Calculated properties

Compound & Space group & Functional & Result \\
\hline
CaRu3O12 & R3c & r2SCAN & electrons per atom (filled shells, Ru 4d) 5.1; band centre from the Fermi level (filled shells, Ru 4d) -7.29 eV; electrons per atom (filled shells, O 2p) 4.6; band centre from the Fermi level (filled shells, O 2p) -4.41 eV \\
Rb$_4$NaPa$_3$Te$_8$ & #166 & r2SCAN+rVV10 & energy above hull 22 meV/atom; cohesive energy 4.02 eV/atom; density 5.64 g/cm³; formation energy with spin-orbit coupling -1.195 eV/atom \\
Y$_3$AgAu$_2$Zn$_2$In & #38 & r2SCAN & plasma frequency 3.88 eV; rms Fermi velocity 4.25 ×10⁵ m/s; resistivity times mean free path 16.5 ×10⁻¹⁶ Ω m²; lowest plasma frequency 2.68 eV; highest plasma frequency 5.40 eV; resistivity times mean free path along best axis 8.60 ×10⁻¹⁶ Ω m² \\
Y$_7$Ru$_2$Te$_2$ & #44 & r2SCAN & electrons per atom (filled shells, Te 5p) 4.5; band centre from the Fermi level (filled shells, Te 5p) -4.00 eV \\